Calculated properties

transition-state theory with Eckart tunneling on ωB97M-V//ωB97X-D3(BJ) run on the gas-phase abstraction Ti(N(CH3)2)2Cl2 + H → Ti(N(CH3)2)2Cl + HCl (remark: not checked against measurements; a lower saddle may exist) finished: log₁₀[k∞(100 °C)/(cm³ molec⁻¹ s⁻¹)] = -16.8, log₁₀[k∞(200 °C)/(cm³ molec⁻¹ s⁻¹)] = -15.9, log₁₀[k∞(300 °C)/(cm³ molec⁻¹ s⁻¹)] = -15.1, log₁₀[k∞(400 °C)/(cm³ molec⁻¹ s⁻¹)] = -14.5